Computed values

Calculations on HfPt3Pd4 in Immm with PBEsol yield a DOS near E_F (about ±0.2 eV) of 0.887 states/eV per atom, a G_H of 87.16 GPa, an isotropic Young's modulus in the Voigt–Reuss–Hill (VRH) scheme of 231.7 GPa, a Poisson's ratio (Hill) of 0.329, a longitudinal wave speed c_L in a polycrystal of 4.593 km/s and a polycrystalline shear wave velocity of 2.318 km/s.